## Tm₂TiO₅ in Pnma, No. 62, v_O
the study of a defect in DD-RSH-CAM (with r2SCAN's lattice and size correction) results
remark: 4f levels left out
DD-RSH-CAM energy separation between the deepest defect level and the nearer of the VBM and CBM: 2.43 eV

## Cd2Sn2AsP3 in C2, interstitial H
a hydrogen-like model (on r2SCAN+rVV10's band mass) results
remark: a hydrogen-like estimate
DD-RSH-CAM energy separation between the deepest defect level and the nearer of the VBM and CBM: 0.01 eV
DD-RSH-CAM donor ionization energy of interstitial hydrogen (level below E_C): 0.01 eV

## palmierite-type Ba₃V₂O₈, Va_O
the study of a defect in DD-RSH-CAM (on r2SCAN+rVV10's structures) results
DD-RSH-CAM energy separation between the deepest defect level and the nearer of the VBM and CBM: 3.40 eV
DD-RSH-CAM donor ionisation energy E_CBM − E_D of the anion vacancy: 2.43 eV

## SnGe₂O₆ in C2/c, No. 15, v_O
the study of a defect in DD-RSH-CAM (with r2SCAN's lattice and size correction) results
DD-RSH-CAM energy separation between the deepest defect level and the nearer of the VBM and CBM: 2.38 eV
DD-RSH-CAM donor ionisation energy E_CBM − E_D of the anion vacancy: 2.38 eV

## wurtzite CdS, Niᵢ
the study of a defect in DD-RSH-CAM (with r2SCAN+rVV10's lattice and size correction) results
DD-RSH-CAM energy separation between the deepest defect level and the nearer of the VBM and CBM: 0.83 eV

## zinc-blende GaAs in F-43m, interstitial Al
the study of a defect in DD-RSH-CAM (with r2SCAN's lattice and size correction) results
DD-RSH-CAM energy separation between the deepest defect level and the nearer of the VBM and CBM: 0.68 eV